SCAN run on MgZn5Se2Te4 (space group P3m1, no. 156) finished: reciprocal of the direction-averaged inverse hole effective mass = 0.319 m0
r2SCAN run on In2PbZrO6 (space group R3, no. 146) finished: theoretical energy band gap = 2.86 eV
optB88-vdW run on TiCr2 (space group Fd-3m, no. 227), under an applied pressure of 12 GPa finished: density of electronic states g(E) within roughly 0.2 eV on either side of the Fermi level = 0.556 states/eV per atom
mBEEF run on Ru7Ag (space group Fmm2, no. 42), same cell size and shape as Co7Ag finished: density of electronic states g(E) within roughly 0.2 eV on either side of the Fermi level = 0.771 states/eV per atom
DD-RSH-CAM run on C4H4N8 (space group P21/c) finished: theoretical energy band gap = 5.18 eV
PBEsol run on LiYbCu2P2 (space group P-3m1, no. 164) (remark: doubtful: two programs disagree under PBEsol) finished: density of electronic states g(E) within roughly 0.2 eV on either side of the Fermi level = 1.030 states/eV per atom
r2SCAN run on Sc2TaNbO8 (space group Pnc2, no. 30), +2.4% biaxial strain in (001), no Poisson relaxation (remark: doubtful: two programs disagree under PBEsol) finished: energy difference ΔE with respect to the unstrained lattice = 18.30 meV atom⁻¹
LDA run on C5FeO5 (space group C2/c) finished: electron effective mass = 5.04 m0